Simulation summary

Compound; Symmetry; Case; Functional; Result
tetragonal Zr3Te2; I4/mmm; -; BEEF-vdW; volume per atom 26.6 Å^3/atom
RbZn2BO3Cl2; R32; -; DFT-PBEsol; electron effective mass 0.48 m0
monoclinic LuMoO4I; C2/m; -; DFT-r2SCAN; frequency of the lowest Γ-point optical mode (negative values denote imaginary frequencies) 31.72 cm⁻¹
rhombohedral Mg4ZnSe5; R3m; -; DFT-HSE06; calculated minimum direct band gap 2.987 eV
orthorhombic BeCdSSe; Pmm2; -; DFT-PBEsol; "transverse acoustic velocity vT in polycrystalline form 2.482 km/s; θD^el 302.6 K"
cubic Ca3SiO5; P-43m; -; AM05; electron effective mass 0.46 m0
tetragonal LaAu2Si2; I4/mmm; -; DFT-PBEsol; E_f -0.63 eV/atom
orthorhombic Hg3S2Se; Cmc21; -; DFT-r2SCAN; incompressibility 55 GPa
trigonal NaAgTiF6; P312; -; r2SCAN+D3(BJ)-ATM; "frequency of the lowest Γ-point optical mode (negative values denote imaginary frequencies) -46.79 cm⁻¹; mean electronic dielectric constant ε∞ 2.362; directionally averaged long-wavelength refractive index 1.537; double refraction (ne − no) -0.095"
hexagonal WC; -; (11-20) in-plane biaxial strain of +3%; AM05; "electronic density of states near the Fermi level (within about 0.2 eV) 0.142 states/eV per atom; E_strained − E_unstrained 51.41 meV atom⁻¹; direction-averaged in-plane stress σip (positive for tension) 26.13 GPa"
MgPb2S3; Immm; -; PET-OMat-S (machine-learned potential); incompressibility 55 GPa
rhombohedral Pb2SnNbO6; R3m; -; DFT-r2SCAN; electronic density of states near the Fermi level (within about 0.2 eV) 0.275 states/eV per atom